Computed values

Within HSE06, a complex of Si on the Ga site and Ca on the Ga site (Si_Ga–Ca_Ga) in hexagonal GaN (charge +1, spin 1/2, about C1 symmetry, nucleus: Ga with 4 N at 1.92 to 1.96 Å, 1.96 Å from the atom with the most spin) (remark: the isotropic part lacks core polarization) is found to have an isotropic ⁶⁹Ga hyperfine coupling a of -98.4 MHz and an axial ⁶⁹Ga hyperfine coupling b (A∥ = a + 2b) of 1.42 MHz. Hg on Ga's site in beta-Ga2O3 in C2/m (charge +1, spin 1, on the Ga site with 6 O at a mean 2.00 Å, about Cs symmetry, nucleus: Ga with 6 O at 1.92 to 2.08 Å, 3.14 Å from the atom with the most spin, mean of 2 alike) was studied in PBEsol on HSE06 geometries (remark: the isotropic part lacks core polarization), where its isotropic ⁶⁹Ga hyperfine coupling a equals -20.1 MHz and its axial ⁶⁹Ga hyperfine coupling b (A∥ = a + 2b) equals 0.35 MHz.